Computed values

Within RPBE//rev-vdW-DF2, the reaction Rh(acac)(cod)* → Rh(cod)* + acac* on Rh(211) precovered with 1.1 acac per nm² (1.78 nm² cell, acac: acetylacetonate, cod: 1,5-cyclooctadiene) (remark: the barrier may be far too high, as the path may not begin at the reactant's lowest pose; the clean surface was searched harder than the layer) is found to have an energy of the transition state less that on the clean surface, both relative to the gas of 1.65 eV.

the elementary step MoCl₄* → MoCl₃* + Cl* on the Si termination of Mo₃Si(110) at 5.9 nm⁻² I precoverage (in-plane cell area 1.35 nm²) was studied in r2SCAN+rVV10//rev-vdW-DF2 (remark: the same calculation in rev-vdW-DF2 missed its lab check on clean surfaces' barriers; it binds differently on the clean surface), where its energy of the transition state less that on the clean surface, both relative to the gas equals 3.35 eV.

the reaction HCOOH* → COOH* + H* on Ir(111) precovered with 1.9 (MeCp) per nm² (1.61 nm² cell) was studied in RPBE//rev-vdW-DF2 (remark: the clean surface's cell may differ in width), where its energy of the transition state less that on the clean surface, both relative to the gas equals 0.10 eV.

Within RPBE//rev-vdW-DF2, the splitting of surface-bound RhCl(CO)₂ into surface-bound Rh(CO)₂ and Cl on the Al/Rh-terminated (110) face of RhAl already carrying 15.8 adsorbed rhodium atoms per square nanometer (in-plane cell area 1.01 nm²) (remark: the clean surface's value is doubtful) is found to have an energy of the transition state less that on the clean surface, both relative to the gas of -0.43 eV.

Within r2SCAN+rVV10//rev-vdW-DF2, decomposition of SiHCl₃* to SiHCl₂* + Cl* on Ru/Si-terminated RuSi(110) in the CsCl structure type, preloaded with 14.4 Si/nm² (in-plane cell area 0.97 nm²) (remark: the same calculation in rev-vdW-DF2 missed its lab check on clean surfaces' barriers; the surface itself rearranges; it binds differently on the clean surface; the clean surface's value is doubtful) is found to have an energy of the transition state less that on the clean surface, both relative to the gas of 0.36 eV.

the loss of one F atom from adsorbed MoF₆ to the Mo(110) surface, leaving MoF₅* and F*, at a CO precoverage of 10.7 per nm² (in-plane cell area 1.12 nm²) was studied in optB88-vdW//rev-vdW-DF2 (remark: the same calculation in rev-vdW-DF2 missed its lab check on clean surfaces' barriers; it binds differently on the clean surface; the clean surface's value is doubtful), where its energy of the transition state less that on the clean surface, both relative to the gas equals 2.12 eV.

Within r2SCAN+rVV10//rev-vdW-DF2, the reaction H2* + Cl* → HCl* + H* on Si-terminated IrSi(011) (axes b < a < c) precovered with 8.9 Cl per nm² (in-plane cell area 1.57 nm²) (remark: the same calculation in rev-vdW-DF2 missed its lab check on clean surfaces' barriers; it binds differently on the clean surface) is found to have an energy of the transition state less that on the clean surface, both relative to the gas of 0.71 eV.

Within optB88-vdW//rev-vdW-DF2, TaBr* dissociation to Ta* + Br* on Al-terminated Al₃Ta(110) at a preadsorbed C density of 9.3 nm⁻² (in-plane cell area 1.4 nm²) (remark: the same calculation in rev-vdW-DF2 missed its lab check on clean surfaces' barriers; the layer has a lower arrangement that the search missed; the surface itself rearranges; the search may have missed a lower arrangement of the layer; may include a further rebuilding of the surface) is found to have an energy of the transition state less that on the clean surface, both relative to the gas of -1.89 eV.

H₂O* dissociation to OH* and H* on the Ru(10-15) surface with 1.8 preadsorbed EtCp ligands per nm² (in-plane cell area 1.69 nm²) was studied in r2SCAN+rVV10//rev-vdW-DF2 (remark: the same calculation in rev-vdW-DF2 missed its lab check on clean surfaces' barriers; the clean surface's cell may differ in width), where its energy of the transition state less that on the clean surface, both relative to the gas equals 0.26 eV.

the reaction Ru(C6H6)(chd)* → Ru(cyclo[CCHCHCHCHCH])(chd)* + H* on Al-terminated RuAl(100) precovered with 14.9 Al per nm² (1.61 nm² cell, chd: 1,3-cyclohexadiene) was studied in RPBE//rev-vdW-DF2 (remark: the layer is metastable; it binds differently on the clean surface), where its energy of the transition state less that on the clean surface, both relative to the gas equals 0.17 eV.

Within rev-vdW-DF2, the reaction SiH3Cl* → SiH3* + Cl* on Si-terminated NiSi2(111) precovered with 15.6 Ni per nm² (1.15 nm² cell) (remark: this method missed its lab check on clean surfaces' barriers; it binds differently on the clean surface) is found to have an energy of the transition state less that on the clean surface, both relative to the gas of -1.73 eV.

Within r2SCAN+rVV10//rev-vdW-DF2, the elementary step SiH₂Cl₂* → SiHCl₂* + H* on the Co/Si-terminated CoSi(100) surface precovered by 3.2 Me-amd nm⁻² (1.56 nm² cell, Me-amd: N,N'-dimethylacetamidinate) (remark: the same calculation in rev-vdW-DF2 missed its lab check on clean surfaces' barriers; the layer has a lower arrangement that the search missed; only an estimate, as no saddle converged; the slab's lower magnetic state isn't used; it binds differently on the clean surface; the clean surface's cell may differ in width; the top lies below the separated reactants or products) is found to have an energy of the transition state less that on the clean surface, both relative to the gas of 0.78 eV.

Within rev-vdW-DF2, Ti(CH₃)Cl₃* → Ti(CH₂)Cl₃* + H* on Si-terminated C54-TiSi₂(111) with 17.6 Ti/nm² preadsorbed (in-plane cell area 1.36 nm²) (remark: this method missed its lab check on clean surfaces' barriers; the program warned about an electronic state; the clean surface was searched harder than the layer; the clean surface's value is doubtful) is found to have an energy of the transition state less that on the clean surface, both relative to the gas of -5.00 eV.

Within optB88-vdW//rev-vdW-DF2, the reaction Ni(iPr-dad)2* → Ni(iPr-dad)* + iPr-dad* on Ni/Si-terminated NiSi(111) precovered with 2.6 H per nm² (1.54 nm² cell, iPr-dad: 1,4-diisopropyl-1,4-diazabutadiene) (remark: the same calculation in rev-vdW-DF2 missed its lab check on clean surfaces' barriers; the layer rearranges into a higher form than its reference, and a lower one may exist; the clean surface's value is doubtful; DFT didn't follow the whole path; the saddle is mainly another motion than the bond's breaking; it binds differently on the clean surface) is found to have an energy of the transition state less that on the clean surface, both relative to the gas of 1.13 eV.

Within optB88-vdW//rev-vdW-DF2, SiH₂I₂(ads) → SiH₂I(ads) + I(ads) on Si-terminated NbSi₂(10-12), CH₃-precovered at 7.8 nm⁻² (in-plane cell area 1.53 nm²) (remark: the same calculation in rev-vdW-DF2 missed its lab check on clean surfaces' barriers; the saddle has no imaginary mode on a rigid slab; the surface itself rearranges; the layer rearranges into a higher form than its reference, and a lower one may exist; may include a further rebuilding of the surface; an earlier saddle may be higher; it binds differently on the clean surface) is found to have an energy of the transition state less that on the clean surface, both relative to the gas of 1.83 eV.

Within r2SCAN+rVV10//rev-vdW-DF2, the reaction MoH2Cp2* → MoH2(Cp)* + (Cp)* on Si-terminated tetragonal MoSi2(112) precovered with 4.8 CH3 per nm² (in-plane cell area 1.65 nm²) (remark: the same calculation in rev-vdW-DF2 missed its lab check on clean surfaces' barriers; the surface itself rearranges; the layer rearranges into a higher form than its reference, and a lower one may exist; DFT didn't follow the whole path; it binds differently on the clean surface; the clean surface's value is doubtful) is found to have an energy of the transition state less that on the clean surface, both relative to the gas of 2.48 eV.

the elementary step TaF₅* → TaF₄* + F* on the Si termination of TaSi₂(10-12) at 6.5 nm⁻² I precoverage (in-plane cell area 1.53 nm²) was studied in optB88-vdW//rev-vdW-DF2 (remark: the same calculation in rev-vdW-DF2 missed its lab check on clean surfaces' barriers; the search may have missed a lower arrangement of the layer; it binds differently on the clean surface), where its energy of the transition state less that on the clean surface, both relative to the gas equals 1.27 eV.

Within RPBE//rev-vdW-DF2, the reaction Ti(N(CH3)2)2Cl2* → Ti(CH3NCH2)(N(CH3)2)Cl2* + H* on Al-terminated γ-TiAl(110) precovered with 7.3 Cl per nm² (in-plane cell area 1.37 nm²) (remark: the layer has a lower arrangement that the search missed; the barrier may be too high, as the path starts above the reactants' lowest state; the surface itself rearranges; counts from the reactant's rearranged layer; the top may be too high, as its layer is in a higher form than the reactant's; the search may have missed a lower arrangement of the layer; may include a further rebuilding of the surface; the layer is metastable; the barrier may be too low, as DFT didn't follow the whole path; it binds differently on the clean surface) is found to have an energy of the transition state less that on the clean surface, both relative to the gas of 1.90 eV.

Within r2SCAN+rVV10//rev-vdW-DF2, the reaction Ni(CH2CHCH2)(Cp)* → Ni(CH2CHCH2)* + (Cp)* on Ni-terminated δ-Ni2Si(100) (axes b < a < c) precovered with 13.4 Si per nm² (1.05 nm² cell) (remark: the same calculation in rev-vdW-DF2 missed its lab check on clean surfaces' barriers; DFT didn't follow the whole path; it binds differently on the clean surface) is found to have an energy of the transition state less that on the clean surface, both relative to the gas of 1.24 eV.

Within rev-vdW-DF2, the reaction Pt(CH3)3(Cp)* → Pt(CH3)2(Cp)* + CH3* on Si-terminated PtSi(011) (axes b < a < c) precovered with 5.7 I per nm² (in-plane cell area 1.58 nm²) (remark: this method missed its lab check on clean surfaces' barriers; the surface itself rearranges; it binds differently on the clean surface) is found to have an energy of the transition state less that on the clean surface, both relative to the gas of 1.13 eV.

Within RPBE//rev-vdW-DF2, the reaction CH3CH(CH2)CH3* → CH3C(CH2)CH3* + H* on Al-terminated θ-CuAl2(001) precovered with 2.7 (Cp) per nm² (in-plane cell area 1.83 nm²) (remark: the layer rearranges into a higher form than its reference, and a lower one may exist; it binds differently on the clean surface; the clean surface's cell may differ in width) is found to have an energy of the transition state less that on the clean surface, both relative to the gas of 1.76 eV.

Within r2SCAN+rVV10//rev-vdW-DF2, the reaction CCCHCCC* → CCHCC* + C2* on Al/Ir-terminated IrAl(110) precovered with 15.6 Al per nm² (1.02 nm² cell) (remark: the same calculation in rev-vdW-DF2 missed its lab check on clean surfaces' barriers; the barrier may be too high, as the path starts above the reactants' lowest state) is found to have an energy of the transition state less that on the clean surface, both relative to the gas of 0.56 eV.

Co(CO)₃(NO)* ⟶ Co(CO)₂(NO)* + CO* on Al/Co-terminated CoAl(110) with a C₂H₅ areal density of 3.3 per nm² (in-plane cell area 0.91 nm²) was studied in RPBE//rev-vdW-DF2 (remark: the saddle has no imaginary mode on a rigid slab; the clean surface's value is doubtful; further bonds break past the saddle), where its energy of the transition state less that on the clean surface, both relative to the gas equals 0.34 eV.

the reaction AlH3(N(CH3)3)* → AlH2(N(CH3)3)* + H* on Al/Ni-terminated NiAl(110) precovered with 1.2 iPr-dad per nm² (1.64 nm² cell, iPr-dad: 1,4-diisopropyl-1,4-diazabutadiene) was studied in RPBE//rev-vdW-DF2 (remark: the clean surface's cell may differ in width), where its energy of the transition state less that on the clean surface, both relative to the gas equals 0.92 eV.

Within RPBE//rev-vdW-DF2, the reaction Sc(Me-amd)3* → Sc(CH3NC(CH3)NCH2)(Me-amd)2* + H* on Al/Sc-terminated Al3Sc(111) precovered with 2.0 Me-amd per nm² (2.03 nm² cell, Me-amd: N,N'-dimethylacetamidinate) (remark: the layer rearranges into a higher form than its reference, and a lower one may exist; it binds differently on the clean surface) is found to have an energy of the transition state less that on the clean surface, both relative to the gas of 2.33 eV.